Computed values

At the sX-LDA level, Al3BN4 (space group P-43m) shows a theoretical band gap of 4.38 eV. According to HSE06 hybrid DFT, KPt2Se3 (space group R-3m) has a volume of 26.2 Å³/atom. At the EAM (force field) level, Ti2Au (space group I4/mcm) (remark: without LO-TO splitting) shows a highest zone-center phonon frequency of 214 cm-1. According to r2SCAN meta-GGA, TaNi2Ga (space group P4/mmm) has a formation energy of -0.30 eV/atom.